Calculated properties

r²SCAN+rVV10+SOC predicts that Cs₂HgClBr₃ (space group No. 71) (biaxial ε∥ = +0.5%, (100) plane) has an E_strained − E_unstrained of 0.215 meV atom⁻¹ and an avg. in-plane stress (+ = tension) of 0.185 GPa.
PBEsol gives AlScN₂ (space group No. 12) (biaxial ε∥ = +1.5%, (100) plane) an E_strained − E_unstrained of 7.276 meV atom⁻¹ and an avg. in-plane stress (+ = tension) of 7.685 GPa.
r²SCAN gives NaAg₃ZrSe₄ (space group No. 215) ((111)-plane biaxial strain: +2%, cell clamped out of plane) an E_strained − E_unstrained of 4.516 meV atom⁻¹ and an avg. in-plane stress (+ = tension) of 1.244 GPa.
r²SCAN gives 10H-SiC (space group No. 156) (biaxial ε∥ = +0.5%, (101̄0) plane) an E_strained − E_unstrained of 0.921 meV atom⁻¹ and an avg. in-plane stress (+ = tension) of 2.833 GPa.
PET-OMat-S (machine-learned potential) gives Ni₇Ge (space group No. 225) (biaxial ε∥ = +3.6%, (001) plane) an E_strained − E_unstrained of 13.79 meV atom⁻¹ and an avg. in-plane stress (+ = tension) of 4.977 GPa.
r²SCAN+D3(BJ) gives monoclinic Cu₂GeS₃ (uniaxial strain ∥ [001]: +0.8%) an E_strained − E_unstrained of 0.348 meV atom⁻¹ and a longitudinal stress in uniaxial tension (+) or compression (−) of 0.777 GPa.
PBEsol predicts that Ba₄N₂HI (space group No. 166) (uniaxial strain ∥ [0001]: +1.5%) has an E_strained − E_unstrained of 0.982 meV atom⁻¹ and a longitudinal stress in uniaxial tension (+) or compression (−) of 0.794 GPa.
PET-OMat-S (machine-learned potential) gives Ta5Ru (space group Cmmm) (+4.5% uniaxial strain along [100], other dimensions held) an E_strained − E_unstrained of 27.55 meV atom⁻¹ and a longitudinal stress in uniaxial tension (+) or compression (−) of 10.93 GPa.